{"formula": "ordered InAlSe1.5Te1.5", "case": "2D form", "xc": "HSEsol", "remark": "doubtful", "electron affinity [eV]": 5.17}
{"formula": "RuCoCuAl3", "sg": "Amm2", "xc": "PBE", "unit-cell parameter a [Å]": 3.001, "b [Å]": 4.127, "cell parameter along the c axis [Å]": 12.45, "ρ [g/cm^3]": 6.560, "average nearest-neighbor distance ⟨dNN⟩ [Å]": 2.519, "minimum nearest-neighbour distance [Å]": 2.467}
{"formula": "Ag2CuAl2", "sg": "C2/m", "case": "(001) surface, 9.3 Å film", "xc": "PBE", "surface energy [J/m²]": 0.96}
{"formula": "Sn3CGe2", "sg": "P3m1", "case": "neutral Ge vacancy (site 2 of 2), 24-atom host supercell, chemical potentials taken from the elemental phases", "xc": "PBEsol", "formation energy E_f [eV]": 0.75}